hybrid DFT (HSE06) gives the B–Cu complex (B_{Si}–Cu_{i}) in quartz (silica) (P3221, trigonal) (charge -1, spin 1/2, about C2 symmetry, nucleus: Si with 4 O at 1.65 to 1.71 Å and 1 Cu at 2.34 Å, 2.34 Å from the atom with the most spin) (remark: this charge is never the stable one; the isotropic part lacks core polarization) an A_iso(²⁹Si) of -313 MHz and an anisotropic ²⁹Si hyperfine constant b (A∥ = a + 2b) of -21.8 MHz.
PBEsol on HSE06 geometries gives the C–N complex (C_{Si}–N_{i}) in silicon (charge 0, spin 1/2, about C1 symmetry, nucleus: Si with 4 Si at 2.32 to 2.41 Å, 2.37 Å from the atom with the most spin) (remark: the isotropic part lacks core polarization) an A_iso(²⁹Si) of -38.4 MHz and an anisotropic ²⁹Si hyperfine constant b (A∥ = a + 2b) of -3.09 MHz.
DD-PBE0 on HSE06 geometries predicts that the As–H complex (As_{Si}–H_{i}) in 4H-silicon carbide (4H polytype, charge +1, spin 1/2, on the quasi-cubic site of Si, about Cs symmetry, nucleus: Si with 4 C at 1.87 Å and 1 H at 1.94 Å, 3.26 Å from the atom with the most spin) (remark: this charge is never the stable one; the isotropic part lacks core polarization) has an A_iso(²⁹Si) of -43.3 MHz and an anisotropic ²⁹Si hyperfine constant b (A∥ = a + 2b) of -2.80 MHz.
hybrid DFT (HSE06) gives the P–H complex (P_{Si}–H_{i}) in disilicon dinitride oxide (Cmc21, orthorhombic) (charge -1, spin 1/2, about C1 symmetry, nucleus: Si with 1 O at 1.64 Å and 3 N at 1.70 to 1.72 Å, 2.73 Å from the atom with the most spin) (remark: this charge is never the stable one; the isotropic part lacks core polarization) an A_iso(²⁹Si) of -20.5 MHz and an anisotropic ²⁹Si hyperfine constant b (A∥ = a + 2b) of -1.76 MHz.
hybrid DFT (HSE06) gives substitutional Si on the Al site (Si_{Al}) in aluminum nitride (charge 0, spin 1/2, about Cs symmetry, nucleus: Si with 4 N at 1.80 to 1.89 Å, part of the defect and with the most spin) (remark: this charge is never the stable one; the isotropic part lacks core polarization) an A_iso(²⁹Si) of -110 MHz and an anisotropic ²⁹Si hyperfine constant b (A∥ = a + 2b) of -21.0 MHz.
PBEsol on HSE06 geometries gives the C–P complex (C_{N}–P_{Si}) in beta-silicon nitride (charge -1, spin 1/2, on the N site with 3 Si at a mean 1.74 Å, about Cs symmetry, nucleus: Si with 4 N at 1.68 to 1.74 Å, 3.0 Å from the atom with the most spin, mean of 2 alike) (remark: this charge is never the stable one; the isotropic part lacks core polarization) an A_iso(²⁹Si) of -94.3 MHz and an anisotropic ²⁹Si hyperfine constant b (A∥ = a + 2b) of -6.20 MHz.
DD-PBE0 on HSE06 geometries gives the N–Si complex (N_{O}–Si_{Hf}) in monoclinic hafnium oxide (P21/c, monoclinic) (charge +2, spin 1/2, on the O site with 3 Hf at a mean 2.08 Å, about C1 symmetry, nucleus: Si with 4 O at 1.71 to 1.78 Å and 1 N at 1.82 Å, part of the defect, 1.82 Å from the atom with the most spin) (remark: the isotropic part lacks core polarization) an A_iso(²⁹Si) of 24.7 MHz and an anisotropic ²⁹Si hyperfine constant b (A∥ = a + 2b) of -0.77 MHz.